An F atom (bonded to Hf of the surface) of reacted F2 (split into 2 × F (on Hf)) on clean m-HfO₂(001) (coverage 0.95 per nm²) was studied in r2SCAN ΔSCF on r2SCAN+rVV10 geometries (remark: not checked against measurements; the surface is metastable, as it has a lower form; other products may be lower), where its core-level F 1s binding-energy shift (relative to F bonded to F in gaseous F2) equals -6.82 eV, its initial-state part of the F 1s shift (relative to F bonded to F in gaseous F2) equals -3.90 eV and its final-state (screening) part of the F 1s shift (relative to F bonded to F in gaseous F2) equals -2.92 eV.